DFT results

formula & symmetry & system & method & remark & E_f [eV] \\
\hline
Mg₃Ga₁₃ & Amm2, No. 38 & neutral gallium-site vacancy (site 1 of 7), Mg-rich case, periodic cell with 32 atoms & MACE-MPA-0 (machine-learned potential) & - & 0.25 \\
In₅GaP₃As₃ & Pm, No. 6 & neutral gallium antisite on the indium site (site 5 of 5), 24 atoms per supercell, pure elements as reference & r²SCAN & - & 0.05 \\
BaInTeO6 & P312 & neutral O vacancy, 27-atom cell, from the pure elements & LDA & doubtful: it includes the strain energy of another functional's geometry & -0.23 \\
MgZr₆Bi₂ & P31m, No. 157 & neutral native magnesium interstitial, 27 atoms per supercell, pure elements as reference & LDA & doubtful: it includes the strain energy of another functional's geometry & 1.96 \\
Au₃Ag & P6₃/mmc, No. 194 & neutral silver-site vacancy, Ag-rich case, periodic cell with 24 atoms & PBEsol & - & 0.89 \\
Sn₃GeSi & Cm, No. 8 & neutral germanium antisite on the tin site (site 5 of 6), 30 atoms per supercell, pure elements as reference & PET-OMAD-S (machine-learned potential) & - & 0.06 \\
In₄AlSb₅ & I4̄, No. 82 & neutral aluminum-site vacancy, 40 atoms per supercell, pure elements as reference & rVV10 & doubtful: it includes the strain energy of another functional's geometry & 1.44 \\
La6In2Al & P31m & neutral Al-on-In antisite, 27-atom cell, from the pure elements & r²SCAN & - & 0.55 \\